CsRbHOCl(010) surface (space group Cm, no. 8), 10.8 Å thick; PBEsol; surface energy per unit area 0.35 J m-2